Simulation summary

* aminated m-HfO2(001) (3.8 μ-NH2 and 3.8 μ-OH per nm²), reaction [C4H9S]* + HfCl4 → Cl* + [C4H9S]HfCl3 at a full inhibitor layer of butanethiol (bound by BuSH + NH2* → C4H9S* + NH3; 3.8 per nm²), 1.06 nm² surface unit cell, gas-phase pressure of 10 Pa: transition-state theory on rev-vdW-DF2//r2SCAN+rVV10 (remark: not checked against measurements; from a constrained structure, not a true saddle; the constraint may raise the top; the slab has a lower form; with estimated vibrations) log10 of the rate constant of the reaction from the adsorbed state in s⁻¹ (250 °C) 0.9
* TiN(111) covered by a full O layer sitting where the next N layer would be, one-third H-terminated, with the O-MoO2Br* formed by O-H* + MoO2Br2 → O-MoO2Br* + HBr, reaction MoO2Br* + H2 → MoHO2* + HBr, lateral cell area: 0.93 nm²: RPBE//r2SCAN+rVV10 (remark: not checked against measurements; a lower path may exist; a structure isn't fully relaxed) transition-state energy (relative to the separated reactants) 1.93 eV